[DFT-r2SCAN] low-density a-InGaZnO₄ (ρ = 5.24 g/cm³), O atom (bonded to 2 In, 1 Ga and 1 Zn; 2.58 Å from the defect) at interstitial H (charge -1; as H on metal; nearest metals In at 1.8 Å, In at 1.9 Å, Zn at 2.8 Å, Zn at 3.0 Å and Zn at 3.3 Å) (remark: such values missed their lab check; a learned potential made the glass; usually not the lowest form at this charge; includes a lasting rearrangement of the glass): ¹⁷O C_Q = 1.30 MHz, asymmetry parameter of the nuclear quadrupole interaction = 0.58